Simulation summary

clean (-111) facet of m-HfO2, band of the C-H stretch of CH3 bonded to N (the highest in wavenumber of 3 such; one mode per cell) at the reacting site after the step SiMe3(NMe2) → SiMe3* + NMe2*, 1.3 nm² cell; r2SCAN+rVV10 (remark: not checked against measurements; the product may have lower forms); infrared intensity (per cell, field normal to the surface): 0.0 km/mol
gaseous AlMe(NHtBu), name: (tert-butylamido)(methyl)aluminium; ωB97M-V//ωB97X-D3(BJ); Al 3s share of the extra electron's orbital in the relaxed anion: 38 %; Al 3p share of the extra electron's orbital in the relaxed anion: 33 %; C 2p share of the extra electron's orbital in the relaxed anion: 9 %; H 1s share of the extra electron's orbital in the relaxed anion: 5 %; share of the extra electron's orbital in the relaxed anion that lies outside the free atoms' occupied shells: 9 %; root-mean-square radius of the extra electron's orbital in the relaxed anion: 2.2 Å
capture of a free electron by vapor-phase WF5(NCO) with dissociation to WF5⁻ + NCO; B2GP-PLYP-D3(BJ)//ωB97X-D3(BJ) (remark: not checked against measurements); thermochemical threshold energy at 0 K: 1.68 eV
Ru on Si sites of the (011) twin boundary in the C54 polymorph of TiSi2, 0.88 solute atoms per nm², with a the shortest axis and c the longest; r2SCAN + Landauer transport (remark: this method missed its lab check on pure metals' clean boundaries; may not be converged); specific resistance added to the clean boundary's: 0.325 fΩ m²; specific resistance: 1.15 fΩ m²; mean electron reflection probability: 41.3 %; Landauer conductance per area: 0.3591 ×10¹⁵ S/m²
methylated amorphous SiO2 (a model of SiOCH), with 2.8 Si-CH3 and 1.4 OH per nm², reaction O-H* + Mo(cht)(CO)3 → O-Mo(CO)3(cht·H)* (Mo(cht)(CO)3 = tricarbonyl(cycloheptatriene)molybdenum), 1.45 nm² cell; ωB97M-V//r2SCAN+rVV10 (remark: r2SCAN+rVV10 missed its lab check on barriers; a lower path may exist; a structure isn't fully relaxed; one patch of a glass that a learned potential made; the slab may have a lower form); activation barrier (from the adsorbed state): 1.13 eV; transition-state energy (relative to the separated reactants): 0.28 eV
restructured a-Si3N4 with NH2 and NH, recoil ejection of NH2 from the surface, kick along the outward normal to the group NH2 as a whole, which has 1 N-Si bond to the surface and whose N lies 0.75 Å below the highest atom, 1.16 nm² cell at 0 K; RPBE on r2SCAN geometries (remark: not checked against measurements; a learned potential made the glass); frozen-atom removal energy (to take neutral NH2 far away with every atom frozen): 4.64 eV
Ca-substituted polar orthorhombic HfO2 with Ca on 6.25% of cation sites and 3.12% of the O sites vacant to compensate it, (001) film at -2% biaxial strain, one quasi-random Hf30Ca2O62 cell; r2SCAN+rVV10; volume per cation site: 32.58 Å³; mean polar displacement of the anions from their fluorite sites: 0.279 Å; mean in-plane stress (positive if tensile): -9.5 GPa
bare Cu(111), reaction Hf(NMe2)4 → C8H23HfN4* + H* (by C-H scission; Hf(NMe2)4 = tetrakis(dimethylamido)hafnium) at a full inhibitor layer of trichloro(propyl)silane (bound by Si(nPr)Cl3 → SiC3H7Cl2* + Cl*; 2.0 per nm²), 1.48 nm² cell; rev-vdW-DF2//r2SCAN+rVV10 (remark: not checked against measurements; an unconfirmed saddle; the inhibitors move aside, over an unknown barrier); transition-state energy (relative to the separated reactants): -0.25 eV; activation barrier (from the adsorbed state): 0.39 eV
H-passivated Si0.5Ge0.5(100)-2×1 (1 H/dimer atom) at an added O coverage of 13.1 atoms nm⁻², 1.23 nm² cell; RPBE//r2SCAN+rVV10 (remark: a rebuilt layer, which a real surface needn't reach; one random arrangement of the alloy; r2SCAN+rVV10 missed its lab check on level shifts); shift of the vacuum level from the unmodified surface (against the potential deep in the slab): 0.18 eV
the gas-phase dissociative electron attachment e⁻ + Ta(SH)4 → Ta(SH)3⁻ (rearranged) + SH; r2SCAN-D4//ωB97X-D3(BJ) (remark: not checked against measurements); thermochemical threshold energy at 0 K: 0.43 eV
AlEt3 adsorbed on TiN(111), with a full layer of O in the places of the next N, coverage 1.08 per nm², intact; r2SCAN+rVV10 (remark: not checked against measurements; an idealized termination; counts from the monomer, though the vapour can be largely dimers; a bond of the surface opens); adsorption energy (negative if bound): -1.24 eV
the aqueous cleavage of the Si-O bond of Si(CH3)2(OH)-OSiH3 (a cluster model of a low-k organosilicate) by HF, 3 further explicit waters, etchant at 1 mol/L, associative path; r2SCAN-D4/SMD//B3LYP-D4 (remark: this method missed its lab check; in ωB97M-V/SMD it lies below a neighboring minimum, so is no barrier from that side); Gibbs energy of the second transition state relative to the separated reactants (H transfer, 25 °C): 66.3 kJ/mol; Gibbs energy of the third transition state relative to the separated reactants (Si-O breaks and H transfer, 25 °C): 65.7 kJ/mol
InGaZnO4 (#10), vanadium replacing Ga, with its cations ordered, in its lowest form at each charge; HSE06 (remark: not checked against measurements); transition level above valence band (+1/0): 2.55 eV; pressure coefficient of the transition level's height above the valence band (+1/0): -6 meV/GPa; pressure coefficient of the transition level's depth below the conduction band (+1/0): 29 meV/GPa
Mo (#229), Se replacing Mo at the peak of the γ-surface path for a 1/2[11-1] displacement on (112); RPBE on r2SCAN geometries (remark: not checked against measurements); segregation energy (on the site nearest the fault plane, negative if bound): -1.239 eV
cubic In2O3 (space group Ia-3) in which Sb replaces 3.12% of the In atoms (9.5×10²⁰ cm⁻³), periodic array of neutral dopants, site beside 6 O, at the undoped r2SCAN lattice, site symmetry -3, no spin-orbit coupling; r²SCAN (remark: the same calculation in HSE06 missed its lab check; another form is close in energy, and other methods may prefer it); rise of the absorption edge (undoped host with as many electrons in rigid bands): 1.716 eV; optical effective mass (undoped host with as many electrons in rigid bands): 0.463 m_e; unscreened plasma energy (undoped host with as many electrons in rigid bands): 2.38 eV
orthorhombic NiSi (#62), N diffusing interstitially, path: the lowest for long-range travel along one line; r²SCAN (remark: not checked against measurements); migration barrier: 0.90 eV
gaseous W(NH3), name: amminetungsten; r2SCAN-D4//ωB97X-D3(BJ) (remark: not checked against measurements); vertical ionization energy: 5.65 eV; adiabatic ionization energy: 5.66 eV; adiabatic electron affinity (the anion is in loosely held pieces): 0.31 eV; anion vertical detachment energy (the anion is in loosely held pieces): 0.85 eV
free-standing (0001) film of 4 cation layers cut from layered hexagonal (P63/mmc) GaN, indexed on a 3.3 × 3.3 × 4.7 Å cell, bare; r2SCAN+rVV10 (remark: this method missed its lab check); change from the bulk in the spacing between cation layers 1 and 2 (counted from the face with the higher vacuum level): -4.2 %; change from the bulk in the spacing between cation layers 2 and 3 (counted from the face with the higher vacuum level): 1.9 %; change from the bulk in the spacing between cation layers 3 and 4 (counted from the face with the higher vacuum level): -4.2 %
one tin atom on an unsupported 1H-MoSe2 monolayer with a pair of selenium vacancies stacked directly above one another in the two faces; HSE06+rVV10 on r2SCAN+rVV10 geometries (remark: the same calculation in r2SCAN+rVV10 missed its lab check); binding energy (at its deepest site, against the free atom, positive if bound): 3.46 eV; energy relative to the free atom (at the transition state for passing through): -1.35 eV; energy relative to an adatom on the pristine sheet (at its deepest site): -2.35 eV; energy relative to an adatom on the pristine sheet (at the transition state for passing through): -0.24 eV
am-Ga2O3, Ga atom (bonded to 5 O; 2.68 Å from the defect) at an O vacancy holding two H (charge 0; as two H on metals; the missing O was bonded to 3 Ga; nearest metals Ga at 1.6 Å, Ga at 1.8 Å, Ga at 2.7 Å, Ga at 2.8 Å and Ga at 3.4 Å); r²SCAN (remark: not checked against measurements; a learned potential made the glass; with the core hole its sign may differ); initial-state Ga 1s binding-energy shift (relative to its element's mean in the defect-free film): 0.83 eV; initial-state Ga 1s binding-energy shift (relative to the same atom without the defect): 0.64 eV
hydroxylated monoclinic ZrO2(-111), with 4.5 bridging OH per nm², bis(ethylcyclopentadienyl)ruthenium adsorbed on a full inhibitor layer of bis(dimethylamino)dimethylsilane (bound by SiMe2(NMe2)2 + H* → SiC4H12N* + C2H7N; 2.3 per nm²), less one molecule per cell,, 1.33 nm² cell, gas at 10 Pa; transition-state theory on ωB97M-V//r2SCAN+rVV10 (remark: not checked against measurements; with estimated vibrations); log10 of the equilibrium fractional coverage by the intact molecule, ignoring reactions (250 °C): -2.3
wurtzite AlN in which Be replaces 2.08% of the cations and O replaces 2.08% of the anions, stress-free, one quasi-random Al47BeN47O cell; r²SCAN (remark: the same calculation in r2SCAN+rVV10 missed its lab check); optical permittivity perpendicular to c: 4.15; optical permittivity along c: 4.33
single Mg atom on freestanding pristine monolayer 1H-WSe2; r2SCAN+rVV10 (remark: not checked against measurements); barrier to pass through the sheet from where it lands: 3.72 eV
gas-phase reaction GaBr3(OMe2) → GaBr3 + Me2O; a collision-limit estimate on CCSD(T)//PBE0-D3(BJ) (remark: not checked against measurements); log10 of an upper bound on the high-pressure rate constant in s⁻¹ (200 °C): 7.0; log10 of an upper bound on the high-pressure rate constant in s⁻¹ (300 °C): 8.9; log10 of an upper bound on the high-pressure rate constant in s⁻¹ (400 °C): 10.2
the gas-phase ion-pair formation e⁻ + Si(OH)(OMe)2 → Si(OMe)2⁺ + OH⁻ + e⁻; CCSD(T)//ωB97X-D3(BJ) (remark: not checked against measurements); thermochemical threshold energy at 0 K: 10.18 eV
otherwise H-covered Ge(001)-2×1, reaction H2O(g) → OH* + H* (dissociative adsorption) at the two atoms of one dimer (bare Ge and bare Ge), 2.56 nm² cell; transition-state theory on r2SCAN+rVV10 (remark: this method missed its lab check on barriers); log10 of the rate of crossing the barrier in s⁻¹ (from the gas at 1 Torr, per free site, 300 °C): 2.1; log10 of the rate of crossing the barrier in s⁻¹ (from the gas at 1 Torr, per free site, 400 °C): 2.1; log10 of the rate of crossing the barrier in s⁻¹ (from the gas at 1 Torr, per free site, 500 °C): 2.1; log10 of the rate constant of crossing the barrier in s⁻¹ (from the adsorbed state, 300 °C): 7.3; log10 of the rate constant of crossing the barrier in s⁻¹ (from the adsorbed state, 400 °C): 8.0; log10 of the rate constant of crossing the barrier in s⁻¹ (from the adsorbed state, 500 °C): 8.5
OH⁻-mediated Si–O bond scission in the SiO2 model cluster SiF3-OSiF3 in water, 3 further explicit waters, etchant at 1 mol/L, associative path; r2SCAN-D4/SMD//B3LYP-D4 (remark: this method missed its lab check); Gibbs energy of the reactant complex relative to the separated reactants (25 °C): 40.1 kJ/mol; Gibbs energy of the intermediate relative to the separated reactants (adduct, 25 °C): -96.8 kJ/mol; Gibbs energy of the second transition state relative to the separated reactants (Si-O breaks, 25 °C): -54.9 kJ/mol; Gibbs energy of the product complex relative to the separated reactants (25 °C): -96.7 kJ/mol
amorphous Al2O3 film surface with an areal OH density of 7.2/nm², reaction Mo(C6H6)2 → Mo(C6H6)* + C6H6 at a full inhibitor layer of acetylacetone (enol) (bound by Hacac + OH* → C5H7O2* + H2O; 3.6 per nm²), 1.11 nm² cell; HSE06-D3(BJ)//r2SCAN+rVV10 (remark: not checked against measurements; a higher saddle may lie on the way; from a constrained structure, not a true saddle; one patch of a glass that a learned potential made; the slab has a lower form); activation barrier (from the adsorbed state): 5.14 eV
second intermediate in the aqueous cleavage of the Ge-Si bond of Ge(OH)3-SiH3 (a cluster model of SiGe) by water, 3 further explicit waters, in pure water, associative path; at this point: with the bond broken and a new group on the center; B3LYP-D4/C-PCM; Ge-Si distance (bond to the leaving group): 4.375 Å
oxidative attack of HO2⁻ on the Si–Si bond of the SiF3–Si(SiH3)3 cluster model of Si in water, 3 further explicit waters, etchant at 1 mol/L, multistep oxidation; PBE0-D3(BJ)/SMD//B3LYP-D4 (remark: this method missed its lab check); Gibbs energy barrier at 25 °C (largest rise from the reactants or any minimum reached first): 25.9 kJ/mol; log10 of the Eyring rate per bond in s⁻¹ (25 °C, 1 mol/L of etchant): 8.3
the reaction Al(N(CH3)2)(EtCp)* → Al(N(CH3)2)* + (EtCp)* on Al-terminated RuAl(100); r2SCAN+rVV10//rev-vdW-DF2 (remark: this method puts whole depositions too far uphill); reaction energy (each species adsorbed separately): 0.46 eV
bare W(110), F atom (in F5Mo; bonded to Mo) of the adsorbed product of the step MoF6 → MoF5* + F*, coverage 0.88 per nm²; PBEsol ΔSCF on r2SCAN+rVV10 geometries (remark: not checked against measurements; the product may have lower forms); core-level F 1s binding-energy shift (relative to F bonded to Mo in gaseous MoF6, after adding the adsorbate-free surface's work function): -5.35 eV